First-principles data

LAK on r2SCAN geometries predicts that an O atom (bonded to 1 In, 1 Ga and 1 Zn; 3.05 Å from the defect) at an O vacancy holding one H (charge +1; as H on metal; the missing O was bonded to 1 In and 2 Zn; nearest metals Zn at 1.9 Å, In at 2.1 Å, Zn at 2.4 Å, Zn at 3.0 Å and Zn at 3.0 Å) in a-In–Ga–Zn–O with cation ratio In:Ga:Zn = 1:3:6 (remark: such values missed their lab check; a learned potential made the glass) has a ¹⁷O quadrupolar coupling constant C_Q of 4.91 MHz.